First-principles data

Compound, Symmetry, Theory, Result
BiAsS4, "I4_1/a, #88", SevenNet-l3i5 (machine-learned potential), energy of formation 0.0 eV/atom
MnFePtNi5, "Imma, #74", PBE, volume 12 Å³/atom